Computed values

Formula, Symmetry, Method, Remark, Result
Au2GaAsSe4, I-4, AM05, doubtful: the gap is so narrow that the bands may be inverted, harmonic average of the effective mass of holes over crystal directions 0.492 mₑ
CsTlSe, P4/nmm, DFT-PBEsol, doubtful, harmonic average of the effective mass of holes over crystal directions 1.219 mₑ
carbon tetrachloride (CCl₄), I4̄2m, rVV10, -, harmonic average of the effective mass of holes over crystal directions 1.899 mₑ; median energy of optical transitions 10.03 eV
ordered WSe₁.₂₅Te₀.₇₅, Cm, DFT (LDA), -, harmonic average of the effective mass of holes over crystal directions 0.996 mₑ